Calculated properties

DFT (r2SCAN) predicts that La3NiInS7 [P63] has an E_form of -1.82 eV atom⁻¹.
RPBE predicts that the (111) facet of C15 ZrZn2 [Fd-3m] has a ΔE_N (RPBE) of -1.60 eV.
DFT (r2SCAN) predicts that the (100) facet of La7Mg5Hf3TaO24 [P1] has a surface energy γ of 1.39 J m⁻².
DFT (r2SCAN) predicts that SrLa7Cr4Ru4O24 [P1] has a magnetic moment per atom of 0.17 μB per atom.